Calculated properties

Calculations on LaAgO [P4/nmm] with MS2 (remark: doubtful: it includes the strain energy of another functional's geometry) yield a formation energy of -2.05 eV/atom.
With GGA-PBEsol, we obtain for Sr<sub>2</sub>Sn [Fm-3m] a formation energy of -0.61 eV/atom.
With HSE, we obtain for Ta<sub>2</sub>WRu<sub>3</sub> [Amm2] (remark: doubtful: it includes the strain energy of another functional's geometry) a formation energy of -0.13 eV/atom.
Calculations on SnSi3 [Cm] with PET-OMAD-S (machine-learned potential) yield a formation energy of 0.10 eV/atom.
Calculations on AlSbO<sub>3</sub> [R3m] with r²SCAN yield a formation energy of -2.31 eV/atom.
With BEEF-vdW, we obtain for HfNb<sub>2</sub>C<sub>3</sub> [P-3m1] a formation energy of -0.75 eV/atom.
With GGA-PBEsol, we obtain for MgCdHgS<sub>3</sub> [Cm] a formation energy of -0.75 eV/atom.
With r²SCAN, we obtain for ordered Mg<sub>0.8</sub>Zn<sub>0.2</sub>Se [R3m] a formation energy of -1.33 eV/atom.
Calculations on MgTaGe [P4/nmm] with PET-OMAD-S (machine-learned potential) yield a formation energy of -0.29 eV/atom.
With LDA, we obtain for MgCdZn<sub>2</sub>O<sub>4</sub> [Pmm2] (remark: doubtful: it includes the strain energy of another functional's geometry) a formation energy of -1.82 eV/atom.
With PET-MAD-S 1.6 (machine-learned potential), we obtain for TlHF<sub>2</sub> [R-3m] a formation energy of -1.81 eV/atom.
With PET-MAD-S 1.6 (machine-learned potential), we obtain for Cs<sub>2</sub>KBr<sub>3</sub> [P-3m1] a formation energy of -2.11 eV/atom.
Calculations on Zr2PdCu3Al2 [P3m1] with HSE yield a formation energy of -0.52 eV/atom.
With vdW-DF-cx, we obtain for ordered PbGe<sub>0.5</sub>Sn<sub>0.5</sub> [P3m1] (remark: doubtful: it includes the strain energy of another functional's geometry) a formation energy of 0.29 eV/atom.
With PET-MAD-S 1.6+D3(BJ) (machine-learned potential), we obtain for Cd<sub>5</sub>HgSe<sub>2</sub>Te<sub>4</sub> [C2] a formation energy of -0.53 eV/atom.
Calculations on Li<sub>4</sub>CaBi<sub>2</sub> [R-3m] with r²SCAN yield a formation energy of -0.78 eV/atom.
With optB88-vdW, we obtain for Rb<sub>2</sub>NaRhBr<sub>6</sub> [P-3m1] a formation energy of -1.52 eV/atom.
Calculations on NbW [Cmme] with r²SCAN yield a formation energy of -0.04 eV/atom.
With PET-OMat-S (machine-learned potential), we obtain for Mg<sub>2</sub>Ni<sub>3</sub>PdAl<sub>2</sub> [I4mm] a formation energy of -0.53 eV/atom.
Calculations on In<sub>3</sub>Al<sub>2</sub>P<sub>3</sub>As<sub>2</sub> [Imm2] with LDA yield a formation energy of -0.34 eV/atom.
With PET-MAD-S 1.6 (machine-learned potential), we obtain for NbWHfC<sub>3</sub> [P3m1] a formation energy of -0.09 eV/atom.
With GGA-PBEsol, we obtain for MgPb2ZnTe4 [R3m] a formation energy of -0.34 eV/atom.
With LDA, we obtain for MgCdGe<sub>2</sub>BiAs<sub>3</sub> [P1] a formation energy of -0.07 eV/atom.
Calculations on BaMgAu2 [R-3m] with MACE-MPA-0 (machine-learned potential) yield a formation energy of -0.66 eV/atom.